First-principles data

## OH-terminated α-cristobalite SiO₂(101) bearing 4.9 single Si–OH groups per square nanometer, surface O atom (bonded to H and Si, and to Ru of the adsorbate; level with the adsorbate-free surface's top heavy atom) beside the adsorbed product of the step O-Ru(C5H5)* + HCOOH → O-Ru(O2CH)* + CpH (earlier: RuCp2 binds at O-H and loses Cp as CpH), coverage 0.61 per nm²
HSE06 ΔSCF on r2SCAN+rVV10 geometries results
remark: its lab check passed, but had no case like this; the product may have lower forms
core-level O 1s binding energy (from the vacuum level of the adsorbate-free surface, calibrated to one measured line): 540.04 eV
core-level O 1s binding-energy shift (relative to the substrate's own line): 2.09 eV

## In-Ga-Zn oxide (amorphous, 3:2:1 metal atomic ratio), O atom (bonded to 3 In and 1 Ga; 3.78 Å from the defect) at interstitial H (charge -1; as a hydroxyl; nearest metals Ga at 2.4 Å, Ga at 2.5 Å, Zn at 2.5 Å, In at 2.7 Å and In at 2.7 Å)
HSE06 on r2SCAN geometries results
remark: such values missed their lab check; a learned potential made the glass; it may ionize in a larger cell; metals trap two of the electrons, and in HSE06 such forms are almost never as stable as charge +1; the sign means little, as η is near 1
quadrupole coupling C_Q of ¹⁷O: 1.54 MHz

## wurtzite AlN (space group P63mc), Ca on Al's site next to Ge on Al's site, in its lowest form at each charge
r²SCAN results
remark: not checked against measurements
relaxation volume (charge +1, Fermi level at the valence band top): 12.7 Å³
relaxation volume (charge +1, Fermi level at the conduction band bottom): 19.4 Å³
slope of the formation energy with tensile biaxial strain in the (001) plane (charge +1, Fermi level at the valence band top): -178 meV/%
slope of the formation energy with tensile strain under uniaxial stress along [100] (charge +1, Fermi level at the valence band top, minimum over orientations): -73 meV/%
slope of the formation energy with tensile strain under uniaxial stress along [100] (charge +1, Fermi level at the valence band top, maximum over orientations): -56 meV/%

## amorphous-phase In₂O₃, O atom (neighbours In at 2.15 Å (which has 5 O), In at 2.16 Å (5 O), In at 2.27 Å (4 O), In at 2.33 Å (6 O); 2.94 Å from the defect) at an O vacancy (charge 0; the missing O was bonded to 3 In; nearest metals In at 1.9 Å, In at 2.0 Å, In at 2.3 Å, In at 2.5 Å and In at 3.4 Å)
LAK with a full core hole on r2SCAN geometries results
remark: such values missed their lab check; a learned potential made the glass; it may ionize in a larger cell; includes a lasting rearrangement of the glass
shift of the onset of the O K-edge absorption (relative to the same atom without the defect): 0.35 eV
shift of the centroid of the O K-edge absorption (relative to the same atom without the defect): -0.04 eV

## pre-reactive complex for the protonolysis reaction NiClI + HI → NiI₂ + HCl in the gas phase, triplet
ωB97M-V//ωB97X-D3(BJ) results
remark: not checked against measurements
enthalpy at 298 K relative to the separated reactants: -40.2 kJ/mol

## the reaction Si3H8* → SiH3SiH2SiH2* + H* on Si-terminated PtSi(011) (axes b < a < c) precovered with 15.8 Si per nm², 1.58 nm² cell
harmonic transition-state theory on optB88-vdW//rev-vdW-DF2 results
remark: the same calculation in rev-vdW-DF2 missed its lab check on clean surfaces' barriers; the surface itself rearranges; the layer rearranges into a lower form than its reference; an adsorbed state may be short-lived; the search may have missed a lower arrangement of the layer
log10 of the backward rate constant in s⁻¹ (300 °C, per site at unit coverages): -8.2

## o-hafnium(IV) oxide (space group Pca2₁), yttrium-on-hafnium substitution adjacent to an yttrium-on-hafnium substitution, charge -1, spin 1/2, about C1 symmetry, nucleus: Hf with 7 O at 2.03 to 2.28 Å, 4.51 Å from the atom with the most spin
PBEsol on HSE06 geometries results
remark: this charge is never the stable one; the electron may be partly the host's own
net spin on the atom (in its Voronoi cell): 0.001 electrons

## (0001)-oriented β-Si₃N₄ with 6.0 NH₂ and 6.0 NH surface species per nm², band of the symmetric N-H stretch of NH2 bonded to Hf (3 modes per cell) at the reacting site after the step N-HfCl(NH2)2* + NH3 → N-Hf(NH2)3* + HCl (earlier: HfCl4 binds at N-H and loses Cl as HCl, then NH3 replaces the grafted group's Cl with NH2, releasing HCl (twice)), 1.5 nm² cell
r2SCAN+rVV10 results
remark: such values missed their lab check in r2SCAN+rVV10; the product may have lower forms
harmonic wavenumber (intensity-weighted mean): 3475 cm-1
anharmonic wavenumber (Morse estimate): 3316 cm-1
harmonic wavenumber with D in place of H: 2513 cm-1

## unsupported (001) nanosheet comprising 6 cationic layers of orthorhombic Pca21-ZrO₂, polar axis c, 1×2 cell, with 2 × (OH⁻ added on the positive face and H⁺ added on the negative face), doped with 1 N for O and 1 F for O per 53 Å² cell, dopants in the outermost cation layer at the polarization's negative face
r2SCAN+rVV10 results
remark: not checked against measurements; sensitive to the arrangement of H
change on doping in the vacuum-level step (polarization's positive face minus polarization's negative face): -0.75 eV

## unpassivated InAs(110) surface, reaction N2H4 → NHNH2* + H* (dissociative adsorption), 1.57 nm² cell
r2SCAN+rVV10 results
remark: this method missed its lab check on barriers
activation barrier (from the adsorbed state): 1.95 eV
transition-state energy (relative to the separated reactants): 0.69 eV
reverse barrier: 0.21 eV

## pristine tungsten (110) substrate, C atom (in CO; bonded to O, and to 3 W of the surface) of the adsorbed product of the step Ni(CO)4 → Ni(CO)3* + CO*, coverage 0.88 per nm²
RPBE ΔSCF on r2SCAN+rVV10 geometries results
remark: its lab check passed, but had no case like this; the product may have lower forms
core-level C 1s binding energy (from the Fermi level, calibrated to one measured line): 284.79 eV

## 1T-HfS2 (space group P-3m1), B on S's site
DD-RSH-CAM results
remark: a further charge may be stable
highest stable charge: 5 e

## In-Ga-Zn oxide (amorphous, 2:1:2 metal atomic ratio), O atom (bonded to 1 In, 1 Ga and 1 Zn; to 1 In, 1 Ga and 2 Zn without the defect; 3.64 Å from the defect) at interstitial H (charge -1; as a hydroxyl; nearest metals Zn at 2.6 Å, Zn at 2.7 Å, In at 2.7 Å, Ga at 3.0 Å and Zn at 3.2 Å)
HSE06 on r2SCAN geometries results
remark: such values missed their lab check; a learned potential made the glass; it may ionize in a larger cell; metals trap two of the electrons, and in HSE06 such forms are almost never as stable as charge +1; includes a lasting rearrangement of the glass
quadrupole coupling C_Q of ¹⁷O: 5.24 MHz

## pristine GaN (10-10) facet, F atom (bonded to 2 Ga of the surface) of reacted NF3 (split into N2 (with N from the slab, on Ga) and 3 × F (on Ga)), coverage 1.01 per nm²
PBEsol ΔSCF on r2SCAN+rVV10 geometries results
remark: its lab check passed, but had no case like this; other products may be lower
core-level F 1s binding energy (from the vacuum level of the adsorbate-free surface, calibrated to one measured line): 690.50 eV

## cubic Rh (elemental rhodium) (space group Fm-3m), (111) cleavage with Zr replacing Rh atoms at the fracture plane, 4.0 Zr per nm² or 1 per 4 primitive cells of the plane, neutral cell, cut between atomic planes 2.19 Å apart
PBEsol on rescaled r2SCAN geometries results
remark: the same calculation in r2SCAN missed its lab check; may be of another magnetic state
change in the relaxed work of separation per Zr atom (its segregation energy from the crystal to the new surface, negative if it embrittles): -0.22 eV
relative change in the relaxed work of separation (from the pure crystal's): -3.0 %

## elemental silicon-I, zinc substitutional adjacent to a chromium interstitial, net spin 4 μB at charge 0 and 5 μB at charge -1
HISS results
remark: the carrier changes its orbital on the way; such barriers missed their lab check, and real ones can be far lower
classical capture barrier from the configuration-coordinate curves (electron capture at charge 0): 0.24 eV
Marcus capture barrier (electron capture at charge 0): 0.20 eV
Marcus capture barrier (hole capture at charge -1): 2.29 eV